First-principles data

unsupported (001) nanosheet comprising 6 cationic layers of antipolar Pbca-ZrO2, clean film indexed on a 10.1 × 5.3 × 5.1 Å cell, 1 Si_Zr per 53 Å² surface supercell, dopants at the slab centre by r2SCAN+rVV10 (remark: not checked against measurements) -> E_sol (α-cristobalite in, m-ZrO2 out) 2.135 eV per Si, absolute change in vacuum-level offset upon doping 0.26 eV
polar o-phase (Pca21) Hf0.5Zr0.5O2 (111) film with 6 layers of metal ions and vacuum on both sides, polar axis c, Hf and Zr in alternate planes, with 1 × (OH⁻ added on the positive face and H⁺ added on the negative face), doped with 1 Si for Hf per 45 Å² cell, dopants in the outermost cation layer at the polarization's negative face by one-shot HSE06 on r2SCAN+rVV10 orbitals and geometries (remark: not checked against measurements; includes a lasting rearrangement of the host) -> E_sol (α-cristobalite in, m-HfO2 out) 0.830 eV per Si